- TaN (space group P-6m2), cleavage along a (10-10) plane doped with Si at Ta sites, WC-type, Si at 2.95 atoms/nm² (1 per 4 primitive cells of the plane), neutral cell, cleavage between planes 1.70 Å apart, N outermost on one fracture face and Ta on the other: r²SCAN+rVV10 on r²SCAN geometries (remark: not checked against measurements; r2SCAN probably overstates the clean faces' magnetism; the clean faces are a reconstruction, which may need heat to form) relaxed ΔW$_{sep}$ per Si atom (bulk-to-surface E$_{seg}$, negative if embrittling) -1.05 eV, relaxed (W$_{sep}$ − W$_{sep}$,pure)/W$_{sep}$,pure -10.1 %, relaxed W$_{sep}$ (total for the two surfaces) 4.44 J/m2